First-principles data

When Ag migration by the vacancy mechanism in V2AlC (P63/mmc) (on Al's site, paired with a vacancy of Al) is calculated with PBEsol on r2SCAN geometries (remark: the same calculation in r2SCAN missed its lab check), the activation energy of diffusion at a fixed vacancy concentration is 0.84 eV.